First-principles data

With LDA, we obtain for the In_Al defect (site 1 of 4) in NaZrAl4 (Pm) (1 out of 16) a DOS within ~0.4 eV of E_F of 0.473 states/eV per atom.